Computed values

non-crystalline Si<sub>2</sub>N<sub>2</sub>O, one triplet O2 molecule, site of lowest insertion energy in one supercell, nearest atom of the unperturbed glass 3.23 Å from its center, tightest contact O–O 3.07 Å | r2SCAN+rVV10 (remark: not checked against measurements; a learned potential made the glass; the search can miss sites where the gas takes an electron or reacts) | solution energy (from the free gas, negative if bound): -0.38 eV | zero-point correction to the solution energy: 0.02 eV
an extra Al atom in amorphous Ta2N, relaxed from the largest voids, mean over sites | RPBE on r2SCAN geometries (remark: not checked against measurements; a learned potential made the glass; the glass settled further at some sites) | solution energy (against bulk Al): 0.09 eV
interstitial Cu in amorphous Ti<sub>42</sub>C<sub>17</sub>N<sub>41</sub>, relaxed from the largest voids, site-averaged | DFT (r2SCAN) (remark: not checked against measurements; a learned potential made the glass) | solution energy (against bulk Cu): 0.65 eV
tetragonal niobium nitride (Nb<sub>4</sub>N<sub>3</sub>) (I4/mmm, No. 139), Al at the N position (Al<sub>N</sub>), most stable of the symmetry-inequivalent sites, chemical-potential limits from the pure elements or the onset of spontaneous vacancies, other compounds neglected | DFT (r2SCAN) (remark: not checked against measurements) | solution energy (Nb-rich, Al from bulk Al): 4.95 eV | solution energy (N-rich, Al from bulk Al): 7.12 eV
hydrogenated amorphous silicon carbonitride (SiCN:H) with 39% H (modelled as Si36N22C28H54), one Cl2 molecule, at one cell's lowest site, centred 2.22 Å from the nearest atom of the undisturbed glass, closest contact Cl to H 2.43 Å | r2SCAN on r2SCAN+rVV10 geometries (remark: not checked against measurements; the glass is a bond-switching model; for the intact gas, which may also react with the glass) | solution energy (from the free gas, negative if bound): 0.68 eV
Rh (Fm-3m), Ir on Rh's site | DFT (r2SCAN) (remark: not checked against measurements) | solution energy (against bulk Ir): -0.09 eV
interstitial Sn in amorphous AlN, q = +2, midgap Fermi level, mean over the most stable site in each supercell | PBEsol on r2SCAN geometries (remark: not checked against measurements; a learned potential made the glass; the glass settled further in some cells) | solution energy (against bulk Sn): 2.37 eV | solution energy (against a free Sn atom): -1.19 eV
interstitial Ir in amorphous Ti<sub>38</sub>B<sub>25</sub>N<sub>37</sub>, relaxed from the largest voids, site-averaged | RPBE on r2SCAN geometries (remark: not checked against measurements; a learned potential made the glass; the glass settled further at some sites) | solution energy (against bulk Ir): -0.01 eV
Ta4N3 (I4/mmm), interstitial Al, an ordered alloy | DFT (r2SCAN) (remark: not checked against measurements) | solution energy (against bulk Al): 6.03 eV
amorphous sp²-bonded BN, one HCl molecule, at one cell's lowest site, centred 3.25 Å from the nearest atom of the undisturbed glass, closest contact H to N 2.16 Å | rev-vdW-DF2 on r2SCAN+rVV10 geometries (remark: not checked against measurements; the glass is a bond-switching model; for the intact gas, which may also react with the glass) | solution energy (from the free gas, negative if bound): -0.64 eV
interstitial Mo solute atom in hydrogen-containing amorphous silicon nitride (SiN:H, 20% H), q = +1, midgap Fermi level, mean over the most stable site in each supercell | HSE06 on r2SCAN geometries (remark: not checked against measurements; the glass is a bond-switching model) | solution energy (against a free Mo atom): -2.61 eV
V2AlC (P63/mmc), Si on Al's site | RPBE on r2SCAN geometries (remark: not checked against measurements) | solution energy (against bulk Si and bulk Al): 0.02 eV
NiAl (Pm-3m), Zn on Ni's site, rich limits set by the pure elements or spontaneous vacancies, ignoring other compounds | RPBE on r2SCAN geometries (remark: not checked against measurements) | solution energy (Ni-rich, Zn from bulk Zn): 1.41 eV | solution energy (Al-rich, Zn from bulk Zn): 0.37 eV
cubic Pd (Fm-3m, No. 225), S in an interstitial position (S<sub>i</sub>), preferred site, S with 6 Pd nearest neighbors, H<sub>2</sub>S as S source and H<sub>2</sub> as by-product | DFT (r2SCAN) (remark: not checked against measurements; run without spin, though r2SCAN would give the crystal moments) | solution energy (without zero-point energy): 0.34 eV | solution energy (with zero-point energy): 0.28 eV
cubic intermetallic PtAl<sub>2</sub> (Fm-3m, No. 225), N in an interstitial position (N<sub>i</sub>), most favorable position, N surrounded by 4 Al and 1 Pt atoms, supplied by NH<sub>3</sub> decomposition with H<sub>2</sub> evolution | r2SCAN+rVV10 on rescaled r2SCAN geometries (remark: not checked against measurements; a lower, broken-up form of the interstitial isn't counted) | solution energy (without zero-point energy): 2.10 eV | solution energy (with zero-point energy from r2SCAN): 1.67 eV
interstitial copper impurity in amorphous hydrogenated carbon (a-C:H, 36% H), for q = 0, averaged over cells with only the lowest-energy site of each counted | DFT (r2SCAN) (remark: not checked against measurements; the glass is a bond-switching model; the glass settled further in some cells) | solution energy (against bulk Cu): 1.70 eV | solution energy (against a free Cu atom): -2.20 eV
interstitial Li in amorphous Si<sub>4</sub>O<sub>5</sub>N<sub>2</sub>, q = +1, midgap Fermi level, mean over the most stable site in each supercell | r2SCAN+rVV10 on r2SCAN geometries (remark: not checked against measurements; a learned potential made the glass) | solution energy (against bulk Li): -1.46 eV | solution energy (against a free Li atom): -3.08 eV
interstitial metal atom, Al, in organosilicate low-k dielectric (SiCOH) with [CH3]/[Si] = 2/3, for q = 0, averaged over cells with only the lowest-energy site of each counted | HSE06 on r2SCAN geometries (remark: not checked against measurements; the glass is a bond-switching model) | solution energy (against a free Al atom): -1.11 eV
an extra Sr atom in organosilicate glass (SiCOH) with CH2 as a quarter of its bridges, charge +2, Fermi level at mid-gap, mean over cells' lowest sites | DD-PBE0 on r2SCAN geometries (remark: not checked against measurements; the glass is a bond-switching model) | solution energy (against a free Sr atom): -3.35 eV
interstitial metal atom, Zn, in organosilicate low-k dielectric (SiCOH) with [CH3]/[Si] = 2/3, for q = 0, averaged over cells with only the lowest-energy site of each counted | DFT (r2SCAN) (remark: not checked against measurements; the glass is a bond-switching model) | solution energy (against bulk Zn): 1.42 eV | solution energy (against a free Zn atom): -0.06 eV
ScAl (Pm-3m), Cl trapped at a vacancy of Al, Cl next to 1 Al and 4 Sc, including the vacancy's formation, Cl taken from Cl2 gas, removed Al referred to the pure element | r2SCAN+rVV10 on rescaled r2SCAN geometries (remark: not checked against measurements) | solution energy (without zero-point energy): 0.06 eV | solution energy (with zero-point energy from r2SCAN): 0.09 eV
interstitial Sc in amorphous Al<sub>2</sub>O<sub>3</sub>, q = +2, midgap Fermi level, mean over the most stable site in each supercell | r2SCAN+rVV10 on r2SCAN geometries (remark: not checked against measurements; a learned potential made the glass; an electronic state is unsure; charge or spin leaves the guest in some cells) | solution energy (against bulk Sc): -2.56 eV | solution energy (against a free Sc atom): -6.75 eV
trigonal vanadium nitride (V<sub>2</sub>N) (P-31m, No. 162), Ru at the vanadium position (Ru<sub>V</sub>) | optB86b-vdW on r2SCAN geometries (remark: not checked against measurements) | solution energy (against bulk Ru and bulk V): 2.03 eV
hexagonal tantalum nitride (TaN) (P-6m2, No. 187), Cu in an interstitial position (Cu<sub>i</sub>) | RPBE on r2SCAN geometries (remark: not checked against measurements) | solution energy (against bulk Cu): 7.68 eV
hexagonal hafnium boride (HfB<sub>2</sub>) (P6/mmm, No. 191), Ru at the B position (Ru<sub>B</sub>), rich conditions defined by equilibrium with the elemental solids or by vacancy formation energies falling to zero, other intermetallic or compound phases disregarded | PBEsol on r2SCAN geometries (remark: not checked against measurements; may not be converged with the cell's size) | solution energy (Hf-rich, Ru from bulk Ru): 4.67 eV | solution energy (B-rich, Ru from bulk Ru): 6.29 eV
single Mg impurity in OSG (SiCOH) with a CH3/Si ratio of 1, q = +1, midgap Fermi level, mean over the most stable site in each supercell | DFT (r2SCAN) (remark: not checked against measurements; the glass is a bond-switching model) | solution energy (against bulk Mg): 1.04 eV | solution energy (against a free Mg atom): -0.67 eV
Mo atom inserted into amorphous SiBCN containing 8% H, q = +4, midgap Fermi level, mean over the most stable site in each supercell | r2SCAN+rVV10 on r2SCAN geometries (remark: not checked against measurements; the glass is a bond-switching model; the guest binds to a flaw of the glass in some cells; the glass settled further in some cells) | solution energy (against bulk Mo): 5.70 eV | solution energy (against a free Mo atom): -0.29 eV
orthorhombic nickel silicide (Ni<sub>2</sub>Si) (Pnma, No. 62), bound O–vacancy pair, with the vacancy on the Si site,, 1 Si and 4 Ni around the O atom, energy to form the vacancy counted, O<sub>2</sub> gas as the O source, removed Si placed in a pure Si reservoir | r2SCAN+rVV10 on rescaled r2SCAN geometries (remark: not checked against measurements) | solution energy (without zero-point energy): 1.42 eV | solution energy (with zero-point energy from r2SCAN): 1.45 eV
CH<sub>2</sub>-bridged OSG (SiCOH) with CH<sub>2</sub> at 25% of the bridging sites (modeled as Si<sub>32</sub>C<sub>16</sub>O<sub>48</sub>H<sub>32</sub>), one NO molecule, lowest-energy interstitial site of one cell, centre 2.94 Å from the nearest pristine host atom, shortest contact with the host N···H 2.64 Å | r2SCAN+rVV10 (remark: not checked against measurements; the glass is a bond-switching model; the search can miss sites where the gas takes an electron or reacts) | solution energy (from the free gas, negative if bound): -0.35 eV | zero-point correction to the solution energy: 0.02 eV
H-free amorphous silicon oxycarbide with 9 at.% C (Si<sub>42</sub>C<sub>10</sub>O<sub>64</sub> model), one NH3 molecule, lowest-energy interstitial site of one cell, centre 2.38 Å from the nearest pristine host atom, shortest contact with the host N···Si 1.97 Å | r2SCAN+rVV10 (remark: not checked against measurements; the glass is a bond-switching model; for the intact gas, which may also react with the glass) | solution energy (from the free gas, negative if bound): -1.29 eV | zero-point correction to the solution energy: 0.16 eV
an extra Cu atom in amorphous Al3O3N, charge +2, Fermi level at mid-gap, mean over cells' lowest sites | DFT (r2SCAN) (remark: not checked against measurements; a learned potential made the glass; charge or spin leaves the guest in some cells; the glass settled further in some cells) | solution energy (against bulk Cu): 2.45 eV | solution energy (against a free Cu atom): -1.44 eV
BPSG with an atomic ratio B:P:Si = 3:2:14 (modeled as Si<sub>28</sub>B<sub>6</sub>P<sub>4</sub>O<sub>75</sub>), one CO2 molecule, lowest-energy interstitial site of one cell, centre 2.95 Å from the nearest pristine host atom, shortest contact with the host C···O 2.94 Å | rev-vdW-DF2 on r2SCAN+rVV10 geometries (remark: not checked against measurements; the glass is a bond-switching model) | solution energy (from the free gas, negative if bound): -0.38 eV